MnCoPd6 (P4/mmm), neutral O interstitial, 32-atom cell / r2SCAN+rVV10 / density of states within about 0.4 eV of the Fermi level 0.773 states/eV per atom / spin polarisation near the Fermi level -30.65 % / largest spin moment on one atom 4.192 μB